Calculated properties

Zr2NbAl in P4/mmm by r2SCAN => quadrupole coupling size (Nb) 33.2 MHz, highest NQR line (Nb) 5.53 MHz, field gradient Vzz (Al) -1.41 ×10²¹ V/m², field gradient's asymmetry (Al) 0.00, quadrupole coupling size (Al) 4.99 MHz, highest NQR line (Al) 1.50 MHz